Calculated properties

clean C54 TiSi₂(001) versus amorphous SiO₂ with 4.1 OH groups per nm², initial uptake of MoCl5 after the inhibitor acetylacetone (enol) (100 Pa; a full layer wherever it stays), precursor supplied at 10 Pa by transition-state theory on r2SCAN+rVV10 (no better than guessing on published processes) (remark: this method missed its lab check on sticking probabilities; first steps on ideal surfaces, not a film's selectivity; one patch of a glass that a learned potential made; the limits are for a further step that takes 1 s or no time; the slab has a lower form; this approach missed its lab check on selectivity; uptake on SiO2 may be too low; uptake on TiSi2(001) may be too high) → lower limit of the base-10 logarithm of the rate of uptake on TiSi₂(001) relative to that on SiO₂ at 550 °C -1.6, log10 of the TiSi₂(001)/SiO₂ uptake rate ratio, upper limit, at 550 °C 2.2